First-principles data

HSE gives a neutral Ni-on-Au antisite (10-fold site) in BaNi4Au8 in I4/mmm (26-atom cell) a density of states within about 0.4 eV of the Fermi level of 0.445 states/eV per atom.